DFT (PBE) predicts that the Cs2Pt3S2Se2(110) surface in Fmm2 (d_slab = 8.4 Å) has an electron work function of 4.09 eV.

Measurements on the (111) surface of Au (Fm-3m) find a work function of 5.3 eV (single crystal, (111) face). DFT (PBE) predicts that the Au(111) surface (d_slab = 14.1 Å) has an electron work function of 5.05 eV.

DFT (PBE) predicts that the (100) surface of Cs2ZrPAs in Immm (5.2 Å film) has an electron work function of 2.80 eV.

SCAN predicts that the (100) surface of Ga3AsSb2 in I-4m2 (6.3 Å film) has an electron work function of 4.70 eV.

r2SCAN meta-GGA gives the L12 ScAl3(111) surface (d_slab = 7.1 Å) an electron work function of 4.29 eV.

r2SCAN meta-GGA predicts that the BaSi2(11-20) surface in P6/mmm (d_slab = 16.4 Å) has an electron work function of 3.08 eV.

optB88-vdW predicts that the CoPd(100) surface in Pmmn (d_slab = 4.0 Å) has an electron work function of 4.47 eV.

DFT (PBEsol) predicts that a (001)-oriented surface of rammelsbergite (NiAs2) in Pnnm (d_slab = 5.4 Å) has an electron work function of 4.91 eV.

As measured, the (111) surface of Ta (Im-3m) has a work function of 4 eV (bcc, single crystal, (111) face, thermionic emission). DFT-LDA gives the alpha-Ta(111) surface (d_slab = 7.6 Å) an electron work function of 4.04 eV.

r2SCAN meta-GGA gives the Hf2Zr2N3(11-20) surface in R3m (d_slab = 4.8 Å) an electron work function of 3.33 eV.

DFT (PBE) predicts that the CoNi2Al3(10-10) surface in P-3m1 (d_slab = 17.5 Å) has an electron work function of 4.22 eV.

DFT (PBEsol) predicts that the hexagonal MoP(11-20) surface (d_slab = 8.0 Å) has an electron work function of 4.61 eV.